First-principles data

Within PBE, SrMn12Fe (space group Fm-3c) is found to have a maximum atom-resolved spin moment of 0.010 Bohr magnetons. Zr3Sr2BaO9 (space group P-3m1) was studied in LDA+U, where its average electron effective mass equals 0.47 mₑ.